Calculated properties

At the PET-OMat-S (machine-learned potential) level, trigonal Mg₄Sn₃SiAs₈ [P3m1, #156] shows a formation energy of -0.23 eV per atom. According to DFT (PBE), hexagonal CaAgIn₁₀ [P6/mmm, #191] has a formation energy of 0.08 eV per atom. At the DFT-LDA level, rhombohedral PbSi₆C₄Ge₃ [R3m, #160] shows a formation energy of 0.16 eV per atom. According to DFT (PBE), wurtzite ZnTe [P63mc] has a formation energy of -0.46 eV per atom. Measurements on ZnTe (F-43m) find a formation enthalpy of -0.609 eV/atom (298 K). At the DFT (PBEsol) level, trigonal Ga₂NAs [P3m1, #156] shows a formation energy of -0.13 eV per atom. According to LAK, trigonal Ru₂Ni₅Ge₂Si₂ [P3m1, #156] (remark: doubtful: it includes the strain energy of another functional's geometry) has a formation energy of -0.16 eV per atom. According to DFT (PBEsol), monoclinic Li₄Cd₂SiGeO₈ [Pm, #6] has a formation energy of -2.02 eV per atom. At the DFT (PBEsol) level, hexagonal Ta₄NbN₅ [P-6m2, #187] shows a formation energy of -1.33 eV per atom. At the PBEsol+D3 level, In4Se3S [P3m1] shows a formation energy of -0.52 eV per atom. At the PET-OMat-S (machine-learned potential) level, orthorhombic Al₂NP [Amm2, #38] (remark: doubtful: it includes the strain energy of another functional's geometry) shows a formation energy of -0.45 eV per atom. According to DFT-LDA, cubic perovskite KMnF3 [Pm-3m] (remark: not the ground state) has a formation energy of -2.76 eV per atom. According to PET-OMAD-S (machine-learned potential), hexagonal Be₂Hf₂AlSb [P-6m2, #187] has a formation energy of -0.22 eV per atom. At the r2SCAN meta-GGA level, orthorhombic Ca₂SrTi₃O₉ [Amm2, #38] shows a formation energy of -3.45 eV per atom. At the MACE-MPA-0 (machine-learned potential) level, hexagonal TaZrN₂ [P-6, #174] shows a formation energy of -1.23 eV per atom. According to DFT-LDA, monoclinic Sn₂Se₃S [Cm, #8] has a formation energy of -0.42 eV per atom. According to SevenNet-0 (machine-learned potential), rhombohedral Cs₄NiAs₂Cl₁₂ [R-3m, #166] has a formation energy of -1.35 eV per atom.